First-principles data

| Crystal | Symmetry | Case | Functional | Shear modulus (at small strain) [GPa] |
|---|---|---|---|---|
| cubic GaSb | F-43m | (001)[110] shear loading, all other σ_ij = 0 | r²SCAN | 43 |
| tetragonal Al3Zr | I4/mmm | D0₂₃ structure, (001)[110] shear, all other stresses relaxed | r²SCAN | 93 |
| cubic LiF | Fm-3m | (001)[110] shear loading, all other σ_ij = 0 | r²SCAN | 70 |
| cubic Co | Fm-3m | (111)[1-10] shear loading, all other σ_ij = 0 | GGA-PBEsol | 91 |
| TaC | Fm-3m | in shear on (001) along [110], other stresses relaxed | r²SCAN | 191 |
| orthorhombic Si2N2O | Cmc21 | sinoite-type, c < b < a setting, (001)[110] shear, all other stress components relaxed | r²SCAN | 76 |
| SiC | P63mc | wurtzite structure, in shear on (0001) along [1-100], other stresses relaxed | r²SCAN | 166 |